Simulation summary

When Al2PtNi [P4/mmm, no. 123] (uniaxial strain ε = +1.6% along [001]) is calculated with DFT-PBEsol, the lowest optical phonon at the zone centre (negative if imaginary) is 101.3 cm⁻¹.
We ran DFT (r2SCAN) on RhCaO6Cl [P312, no. 149] and found that its lowest optical phonon at the zone centre (negative if imaginary) is 185.7 cm⁻¹.
When Pb2SnSe3 [P21/m] is calculated with DFT-PBEsol, the lowest optical phonon at the zone centre (negative if imaginary) is 35.90 cm⁻¹.
We ran PET-OMAD-S (machine-learned potential) on PdRhBa2 [R3m, no. 160] (uniaxial strain ε = +2.25% along [1-100]) and found that its lowest optical phonon at the zone centre (negative if imaginary) is 46.14 cm⁻¹.
When NiFeZr4 [P4/mmm, no. 123] is calculated with EAM (force field), the lowest optical phonon at the zone centre (negative if imaginary) is 92.20 cm⁻¹.
We ran DFT-PBEsol on MoCuF6 [R-3, no. 148] and found that its lowest optical phonon at the zone centre (negative if imaginary) is 95.03 cm⁻¹.
We ran DFT-PBEsol on rhombohedral tetraaluminium tricarbide [R-3m, no. 166] and found that its lowest optical phonon at the zone centre (negative if imaginary) is 167.8 cm⁻¹, its mean lattice thermal conductivity at 300 K is 26.06 W/(m K), its lattice thermal conductivity across the c axis at 300 K is 26.79 W/(m K), its lattice thermal conductivity along the c axis at 300 K is 24.59 W/(m K) and its mean lattice thermal conductivity at 300 K with a single isotope of each element is 26.11 W/(m K).
We ran DFT (r2SCAN) on GaIn2Ag3Pd3Pt3 [Cmm2, no. 35] and found that its lowest optical phonon at the zone centre (negative if imaginary) is 68.70 cm⁻¹.
We ran DFT (r2SCAN) on In5N2As2Sb [R3m, no. 160] and found that its lowest optical phonon at the zone centre (negative if imaginary) is 25.51 cm⁻¹.
When low-pressure magnesium boronitride (+3% [1-100] uniaxial strain, lateral dimensions fixed) is calculated with DFT (r2SCAN), the lowest optical phonon at the zone centre (negative if imaginary) is 54.35 cm⁻¹, the mean electronic relative permittivity is 3.855 and the long-wavelength refractive index (mean over directions) is 1.964.
We ran DFT (r2SCAN) on RbTaSCl4 [C2] (-2% biaxial strain in the (010) plane) and found that its lowest optical phonon at the zone centre (negative if imaginary) is 46.05 cm⁻¹, its mean electronic relative permittivity is 3.262 and its long-wavelength refractive index (mean over directions) is 1.806.
When defect chalcopyrite manganese gallium sulfide (+3% biaxial strain parallel to (001), zero out-of-plane strain) is calculated with SevenNet-0 (machine-learned potential), the lowest optical phonon at the zone centre (negative if imaginary) is 93.20 cm⁻¹.
We ran DFT-PBEsol on rhombohedral KNbO3 [R3m] (+1.5% uniaxial strain along [1-100]) and found that its lowest optical phonon at the zone centre (negative if imaginary) is 145.4 cm⁻¹, its mean lattice thermal conductivity at 300 K is 7.694 W/(m K), its lattice thermal conductivity across the c axis at 300 K is 7.825 W/(m K), its lattice thermal conductivity along the c axis at 300 K is 7.431 W/(m K) and its mean lattice thermal conductivity at 300 K with a single isotope of each element is 7.734 W/(m K). As measured, unstrained KNbO3 (orthorhombic, Amm2) has a thermal conductivity of 4 W/(m K).
When CaMgZnAl [F-43m] (at 3 GPa) is calculated with DFT (r2SCAN), the lowest optical phonon at the zone centre (negative if imaginary) is 127.1 cm⁻¹.
We ran hybrid DFT (HSE06) on Zr4RuCu [Cmmm] and found that its lowest optical phonon at the zone centre (negative if imaginary) is 108.3 cm⁻¹.
When Nb2Tl [I4/mmm] is calculated with DFT-PBEsol, the lowest optical phonon at the zone centre (negative if imaginary) is 128.3 cm⁻¹.
When monoclinic disilver carbonate (under an applied pressure of 7.5 GPa) is calculated with DFT-PBEsol, the lowest optical phonon at the zone centre (negative if imaginary) is 20.24 cm⁻¹.
When BiPO2F6 [P-1, no. 2] (at the lattice parameters of SbPO2F6) is calculated with r2SCAN+D3(BJ), the lowest optical phonon at the zone centre (negative if imaginary) is 31.87 cm⁻¹.
We ran PET-OMat-S+D3(BJ) (machine-learned potential) on GaCl [Cmcm] (-0.8% uniaxial strain along [001]) (remark: doubtful: it relaxed to a cell whose proportions differ from the given one's by over 8%) and found that its lowest optical phonon at the zone centre (negative if imaginary) is 60.24 cm⁻¹.
When Cd3PFI2 [Pm, no. 6] is calculated with DFT (r2SCAN), the lowest optical phonon at the zone centre (negative if imaginary) is 25.50 cm⁻¹.
When diarsenic triselenide (As2Se3) [C2/m, no. 12] (uniaxial strain ε = -1% along [010]) is calculated with MACE-MPA-0+D3(BJ) (machine-learned potential), the lowest optical phonon at the zone centre (negative if imaginary) is 45.34 cm⁻¹.
When Rb2Li4PSb [Pmm2] (on the lattice of Cs2Li4PSb) is calculated with DFT-PBEsol, the lowest optical phonon at the zone centre (negative if imaginary) is 33.43 cm⁻¹.
When Al3InSb4 [P3m1, no. 156] (biaxial ε∥ = +3%, (11-20) plane) is calculated with DFT (LDA), the lowest optical phonon at the zone centre (negative if imaginary) is 34.54 cm⁻¹.
We ran PET-OMat-S (machine-learned potential) on Lu6AlGaN2 [Fm-3m] and found that its lowest optical phonon at the zone centre (negative if imaginary) is 39.58 cm⁻¹.